First-principles data

With GGA-PBEsol, we obtain for randomly placed Ag atoms on Al sites in intermetallic NiAl [Pm-3m, No. 221] (6.1 defects per 100 lattice sites, i.e. 12% of the Al sublattice) a typical nearest-neighbor distance d(Ag–Ag) of 3.62 angstrom, a typical distance d(Ag–Al) to the closest Al atom of 2.78 angstrom, a typical distance d(Ag–Ni) to the closest Ni atom of 2.55 angstrom, a typical nearest-neighbor distance d(Al–Al) of 2.84 angstrom, a typical distance d(Al–Ni) to the closest Ni atom of 2.41 angstrom and a typical nearest-neighbor distance d(Ni–Ni) of 2.75 angstrom.